First-principles data

| Compound | Symmetry | Case | Method | Surface energy [J/m2] |
|---|---|---|---|---|
| BaPdGe2 | R-3m | (11-20) surface, 4.3 Å film | GGA-PBEsol | 0.85 |